Simulation summary

With DFT-PBEsol, we obtain for Ir$_{2}$Si [I4/mmm, #139] (fixed Pt$_{2}$Si cell) a calculated band gap of 0.0 eV.

With HSE06+D3(BJ), we obtain for C$_{12}$H$_{14}$N$_{4}$O$_{6}$Cd [P$\bar{1}$, #2] a calculated band gap of 4.0 eV.

With DFT (LDA), we obtain for L12 Co$_{3}$Ti (ε$_{biax}$ = +3% in the (110) plane) a calculated band gap of 0.0 eV.

As measured, unstrained InGaO3 (β-Ga2O3 type, C2/m) has a band gap of 3.3 eV (approximate). Calculations on hexagonal InGaO3 [P63/mmc] (+2.25% shear strain between [1-100] and [0001]) with SOGGA yield a calculated band gap of 1.5 eV.